Simulation summary

DFT (r2SCAN) predicts that the (010) face of HZO (HfZrO4) [Pc] (5.0-Å-thick slab) has a mean nearest-neighbor separation of 2.001 angstrom, a slab thickness d between the centres of the outermost atoms of 4.194 angstrom and a shortest nearest-neighbor distance of 1.951 angstrom.
HSE06@PBE predicts that KNa2SbS4 [I-42m] has a calculated VBM–CBM gap of 3.07 eV.
DFT-PBEsol predicts that Ti_{In} (site 2 of 2) in Ga2InAs3 [R3] (1 out of 4) (remark: doubtful: the moment doesn't fit the electron count, so bands are partly filled on this k-mesh) has a net μ_spin per cell of 0.883 μ_B and a maximum site-projected spin moment of 0.622 μ_B.
rev-vdW-DF2 predicts that zirconium silicate (ZrSiO4) [Pmc2_1] (remark: doubtful) has a harmonic mean of the directional hole effective masses of 3.542 mₑ.
DFT (r2SCAN) gives Mg_{In} in InScN2 [R-3m] (+1.6% (0001) biaxial strain ({111} of the parent cubic lattice), 1 out of 7 replaced) a ΔE_sub of -0.82 eV.
DFT (r2SCAN) gives the (0001) face of trigonal tellurium (6.0-Å-thick slab) an electron affinity (EA) of 5.33 eV. Measurements on Te (P3121) find an electron affinity of 4.6 eV.
DFT-PBEsol predicts that Ga substituting for Si in ThRh2Si2 [I4/mmm] (1 in 10) has a ΔE_sub of 0.77 eV.
DFT-PBE gives ZrHfC [Pmn2_1] a D(E) averaged from about 0.4 eV below to about 0.4 eV above EF of 0.641 states/eV per atom.
PBEsol+D3 gives B4 zinc oxide a calculated widest gap in the density of states around EF of 0.855 eV and a calculated gap between the highest occupied and lowest unoccupied levels of 0.855 eV. In the lab, it shows a band gap of 3.37 eV (wurtzite).
revPBE predicts that the (11-20) surface of GeSi3C3Sn [P3m1] (8.3 Å film) has a calculated smallest direct gap of 0.191 eV.
PET-OMAD-S+D3(BJ) (machine-learned potential) predicts that a sheet of In2SSe2 [Cm] (1 layer) has a ΔHf of -0.44 eV per atom.
DFT (LDA) gives a freestanding sheet of thallium(I) iodide (TlI) [Cmcm] (thickness of 2 layers) a calculated smallest direct gap of 2.201 eV. Experiment gives bulk TlI (Cmcm) a band gap of 2.8 eV.